Calculated properties

LiTaO2 [P63/mmc, #194] was studied in DFT-r2SCAN, where its bulk modulus B0 equals 176 GPa.
Within DFT-r2SCAN, Sc2Mn3Ir [C2/m] is found to have a bulk modulus B0 of 101 GPa.
Hf2CoAl8 [P4/mmm, #123] was studied in DFT-r2SCAN, where its bulk modulus B0 equals 120 GPa.
Within DFT-r2SCAN, PdZn7Ge8As12P4 [P1, #1] is found to have a bulk modulus B0 of 73 GPa.